{"formula": "C22H32N2O5", "sg": "P1", "xc": "r2SCAN+rVV10", "bulk-to-shear modulus ratio": 2.49, "v_l [km/s]": 3.50, "shear-wave speed c_s [km/s]": 1.79, "v_m [km/s]": 2.00, "θ_Debye [K]": 292, "minimum lattice thermal conductivity [W/m·K]": 0.94}
{"formula": "Y3AlSi3", "sg": "Cmcm, No. 63", "xc": "r²SCAN", "remark": "metallic, and in good metals electrons carry most of the heat", "bulk-to-shear modulus ratio": 1.39, "v_l [km/s]": 6.48, "shear-wave speed c_s [km/s]": 3.92, "v_m [km/s]": 4.33, "θ_Debye [K]": 470, "minimum lattice thermal conductivity [W/m·K]": 1.1}
{"formula": "BaSrMgSbAs", "sg": "Cmc2_1, No. 36", "xc": "r2SCAN+rVV10", "bulk-to-shear modulus ratio": 1.71, "v_l [km/s]": 3.86, "shear-wave speed c_s [km/s]": 2.21, "v_m [km/s]": 2.46, "θ_Debye [K]": 228, "minimum lattice thermal conductivity [W/m·K]": 0.45}
{"formula": "Ba2CuO2F", "sg": "R-3m", "xc": "r²SCAN", "bulk-to-shear modulus ratio": 3.54, "v_l [km/s]": 3.69, "shear-wave speed c_s [km/s]": 1.67, "v_m [km/s]": 1.88, "θ_Debye [K]": 202, "minimum lattice thermal conductivity [W/m·K]": 0.51}
{"formula": "Rh3InPbS2", "sg": "R-3m", "xc": "r²SCAN", "remark": "metallic, and in good metals electrons carry most of the heat", "bulk-to-shear modulus ratio": 1.96, "v_l [km/s]": 4.43, "shear-wave speed c_s [km/s]": 2.44, "v_m [km/s]": 2.72, "θ_Debye [K]": 307, "minimum lattice thermal conductivity [W/m·K]": 0.74}
{"formula": "Sc3Ir5B2", "sg": "P4/mbm, No. 127", "xc": "r²SCAN", "remark": "metallic, and in good metals electrons carry most of the heat", "bulk-to-shear modulus ratio": 1.89, "v_l [km/s]": 5.37, "shear-wave speed c_s [km/s]": 2.99, "v_m [km/s]": 3.33, "θ_Debye [K]": 412, "minimum lattice thermal conductivity [W/m·K]": 1.1}
{"formula": "C14H18N2O", "sg": "P-1", "xc": "r2SCAN+rVV10", "bulk-to-shear modulus ratio": 2.33, "v_l [km/s]": 3.74, "shear-wave speed c_s [km/s]": 1.95, "v_m [km/s]": 2.19, "θ_Debye [K]": 321, "minimum lattice thermal conductivity [W/m·K]": 1.0}
{"formula": "V2RhPd6", "sg": "C2/m, No. 12", "xc": "r²SCAN", "remark": "metallic, and in good metals electrons carry most of the heat", "bulk-to-shear modulus ratio": 2.27, "v_l [km/s]": 5.21, "shear-wave speed c_s [km/s]": 2.75, "v_m [km/s]": 3.07, "θ_Debye [K]": 375, "minimum lattice thermal conductivity [W/m·K]": 1.0}
{"formula": "Dy2CuGe4O12", "sg": "P-1, No. 2", "xc": "r²SCAN", "bulk-to-shear modulus ratio": 2.33, "v_l [km/s]": 5.29, "shear-wave speed c_s [km/s]": 2.77, "v_m [km/s]": 3.09, "θ_Debye [K]": 390, "minimum lattice thermal conductivity [W/m·K]": 1.1}
{"formula": "olivine-type NaErGeO4", "xc": "r²SCAN", "bulk-to-shear modulus ratio": 1.95, "v_l [km/s]": 5.46, "shear-wave speed c_s [km/s]": 3.01, "v_m [km/s]": 3.36, "θ_Debye [K]": 420, "minimum lattice thermal conductivity [W/m·K]": 1.1}
{"formula": "La6YAl", "sg": "P4/mmm, No. 123", "xc": "r²SCAN", "remark": "metallic, and in good metals electrons carry most of the heat", "bulk-to-shear modulus ratio": 1.74, "v_l [km/s]": 3.09, "shear-wave speed c_s [km/s]": 1.76, "v_m [km/s]": 1.96, "θ_Debye [K]": 181, "minimum lattice thermal conductivity [W/m·K]": 0.35}
{"formula": "MnCoRhSb", "sg": "F-43m", "xc": "r²SCAN", "remark": "metallic, and in good metals electrons carry most of the heat", "bulk-to-shear modulus ratio": 2.44, "v_l [km/s]": 5.28, "shear-wave speed c_s [km/s]": 2.72, "v_m [km/s]": 3.04, "θ_Debye [K]": 370, "minimum lattice thermal conductivity [W/m·K]": 0.99}
{"formula": "TmNi2Si2", "sg": "I4/mmm, No. 139", "xc": "r²SCAN", "remark": "metallic, and in good metals electrons carry most of the heat", "bulk-to-shear modulus ratio": 1.99, "v_l [km/s]": 5.68, "shear-wave speed c_s [km/s]": 3.12, "v_m [km/s]": 3.47, "θ_Debye [K]": 425, "minimum lattice thermal conductivity [W/m·K]": 1.1}
{"formula": "CaGeSe2", "sg": "Pm, No. 6", "xc": "r2SCAN+rVV10", "bulk-to-shear modulus ratio": 1.86, "v_l [km/s]": 4.08, "shear-wave speed c_s [km/s]": 2.28, "v_m [km/s]": 2.54, "θ_Debye [K]": 258, "minimum lattice thermal conductivity [W/m·K]": 0.56}
{"formula": "CuFeRh4Se8", "sg": "F-43m, No. 216", "xc": "r²SCAN", "bulk-to-shear modulus ratio": 2.51, "v_l [km/s]": 4.58, "shear-wave speed c_s [km/s]": 2.34, "v_m [km/s]": 2.62, "θ_Debye [K]": 288, "minimum lattice thermal conductivity [W/m·K]": 0.70}
{"formula": "Mg2NiGe2", "sg": "C2/m, No. 12", "xc": "r²SCAN", "remark": "metallic, and in good metals electrons carry most of the heat", "bulk-to-shear modulus ratio": 2.41, "v_l [km/s]": 5.15, "shear-wave speed c_s [km/s]": 2.66, "v_m [km/s]": 2.98, "θ_Debye [K]": 346, "minimum lattice thermal conductivity [W/m·K]": 0.89}
{"formula": "NbWMo2B4", "sg": "Amm2, No. 38", "xc": "r²SCAN", "remark": "metallic, and in good metals electrons carry most of the heat", "bulk-to-shear modulus ratio": 1.55, "v_l [km/s]": 7.68, "shear-wave speed c_s [km/s]": 4.53, "v_m [km/s]": 5.02, "θ_Debye [K]": 681, "minimum lattice thermal conductivity [W/m·K]": 1.9}
{"formula": "Sr4ScV3O12", "sg": "I4/mmm, No. 139", "xc": "r2SCAN+U", "bulk-to-shear modulus ratio": 1.62, "v_l [km/s]": 7.88, "shear-wave speed c_s [km/s]": 4.59, "v_m [km/s]": 5.09, "θ_Debye [K]": 664, "minimum lattice thermal conductivity [W/m·K]": 1.8}
{"formula": "W2NiP3", "sg": "C2/m, No. 12", "xc": "r²SCAN", "remark": "metallic, and in good metals electrons carry most of the heat", "bulk-to-shear modulus ratio": 1.92, "v_l [km/s]": 5.97, "shear-wave speed c_s [km/s]": 3.31, "v_m [km/s]": 3.69, "θ_Debye [K]": 456, "minimum lattice thermal conductivity [W/m·K]": 1.2}
{"formula": "BiO2", "sg": "C2/c, No. 15", "xc": "r²SCAN", "bulk-to-shear modulus ratio": 1.73, "v_l [km/s]": 3.87, "shear-wave speed c_s [km/s]": 2.22, "v_m [km/s]": 2.46, "θ_Debye [K]": 302, "minimum lattice thermal conductivity [W/m·K]": 0.78}
{"formula": "Mg2ZnO3", "sg": "Cmc2_1, No. 36", "xc": "r²SCAN", "bulk-to-shear modulus ratio": 2.79, "v_l [km/s]": 7.18, "shear-wave speed c_s [km/s]": 3.53, "v_m [km/s]": 3.97, "θ_Debye [K]": 519, "minimum lattice thermal conductivity [W/m·K]": 1.5}
{"formula": "MoTeSe", "sg": "R3m, No. 160", "xc": "r2SCAN+rVV10", "bulk-to-shear modulus ratio": 1.50, "v_l [km/s]": 3.43, "shear-wave speed c_s [km/s]": 2.04, "v_m [km/s]": 2.26, "θ_Debye [K]": 236, "minimum lattice thermal conductivity [W/m·K]": 0.52}
{"formula": "C3H12Li2N6O7S", "sg": "C2/c, No. 15", "xc": "r2SCAN+rVV10", "bulk-to-shear modulus ratio": 2.79, "v_l [km/s]": 4.92, "shear-wave speed c_s [km/s]": 2.42, "v_m [km/s]": 2.72, "θ_Debye [K]": 390, "minimum lattice thermal conductivity [W/m·K]": 1.3}
{"formula": "wurtzite MnO", "sg": "P63mc", "lab value": "MnO (Fm-3m): transverse speed of sound 3.59 km/s (293 K), Debye temperature 531 K (350 K, from elastic constants, derived from measured elastic moduli at T); MnO (rock salt, Fm-3m): longitudinal speed of sound 6.739 km/s (single crystal, 280 K, Hill average from single-crystal constants, ultrasonic pulse)", "xc": "r2SCAN+U", "bulk-to-shear modulus ratio": 4.55, "v_l [km/s]": 5.86, "shear-wave speed c_s [km/s]": 2.42, "v_m [km/s]": 2.74, "θ_Debye [K]": 344, "minimum lattice thermal conductivity [W/m·K]": 1.1}
{"formula": "Nb3CAs", "sg": "Cmcm, No. 63", "xc": "r²SCAN", "remark": "metallic, and in good metals electrons carry most of the heat", "bulk-to-shear modulus ratio": 2.38, "v_l [km/s]": 6.28, "shear-wave speed c_s [km/s]": 3.26, "v_m [km/s]": 3.65, "θ_Debye [K]": 442, "minimum lattice thermal conductivity [W/m·K]": 1.2}
{"formula": "TiCoNiIn", "sg": "F-43m, No. 216", "xc": "r²SCAN", "remark": "metallic, and in good metals electrons carry most of the heat", "bulk-to-shear modulus ratio": 1.92, "v_l [km/s]": 5.68, "shear-wave speed c_s [km/s]": 3.15, "v_m [km/s]": 3.51, "θ_Debye [K]": 432, "minimum lattice thermal conductivity [W/m·K]": 1.1}
{"formula": "Na3Li3V2F12", "sg": "R-3c, No. 167", "xc": "r2SCAN+U", "bulk-to-shear modulus ratio": 1.98, "v_l [km/s]": 5.18, "shear-wave speed c_s [km/s]": 2.85, "v_m [km/s]": 3.17, "θ_Debye [K]": 416, "minimum lattice thermal conductivity [W/m·K]": 1.2}
{"formula": "Y5Co2Zn", "sg": "I4/mcm, No. 140", "xc": "r²SCAN", "remark": "metallic, and in good metals electrons carry most of the heat", "bulk-to-shear modulus ratio": 3.38, "v_l [km/s]": 3.67, "shear-wave speed c_s [km/s]": 1.69, "v_m [km/s]": 1.91, "θ_Debye [K]": 197, "minimum lattice thermal conductivity [W/m·K]": 0.47}
{"formula": "LaSc2MgPt2", "sg": "P-3m1, No. 164", "xc": "r²SCAN", "remark": "metallic, and in good metals electrons carry most of the heat", "bulk-to-shear modulus ratio": 3.30, "v_l [km/s]": 3.61, "shear-wave speed c_s [km/s]": 1.68, "v_m [km/s]": 1.89, "θ_Debye [K]": 201, "minimum lattice thermal conductivity [W/m·K]": 0.49}
{"formula": "Ti3Bi", "sg": "Pm-3n, No. 223", "xc": "r²SCAN", "remark": "metallic, and in good metals electrons carry most of the heat", "bulk-to-shear modulus ratio": 1.99, "v_l [km/s]": 4.83, "shear-wave speed c_s [km/s]": 2.65, "v_m [km/s]": 2.95, "θ_Debye [K]": 331, "minimum lattice thermal conductivity [W/m·K]": 0.80}
{"formula": "Mn4Se2S3", "sg": "C2/m", "xc": "r²SCAN", "remark": "metallic, and in good metals electrons carry most of the heat", "bulk-to-shear modulus ratio": 1.87, "v_l [km/s]": 4.72, "shear-wave speed c_s [km/s]": 2.64, "v_m [km/s]": 2.94, "θ_Debye [K]": 328, "minimum lattice thermal conductivity [W/m·K]": 0.78}
{"formula": "La4Pt3Cu", "sg": "Pm, No. 6", "xc": "r²SCAN", "remark": "metallic, and in good metals electrons carry most of the heat", "bulk-to-shear modulus ratio": 4.00, "v_l [km/s]": 3.24, "shear-wave speed c_s [km/s]": 1.40, "v_m [km/s]": 1.59, "θ_Debye [K]": 161, "minimum lattice thermal conductivity [W/m·K]": 0.39}